Calculated properties

With DFT-r2SCAN, we obtain for Nb2Ir2InSb [I-42d] (at 600 K) a lattice thermal conductivity κL of 7.4 W m⁻¹ K⁻¹, a kL (no isotope scattering) of 7.4 W m⁻¹ K⁻¹, a lattice thermal conductivity of a polycrystal with 100 nm grains of 4.9 W m⁻¹ K⁻¹, a thermal diffusivity of the lattice of 3.6 mm²/s, a ρc_v of 2.05 MJ/(m³ K) and an anharmonic linewidth/frequency (heat-capacity-weighted, %) of 0.89.

With r2SCAN+rVV10, we obtain for InCuSiSe4 [I-4] (for T = 600 K) a lattice thermal conductivity (κl) along [100] of 2.0 W m⁻¹ K⁻¹, a lattice thermal conductivity along the b axis of 2.0 W m⁻¹ K⁻¹ and a lattice thermal conductivity κl in the c direction of 2.8 W m⁻¹ K⁻¹.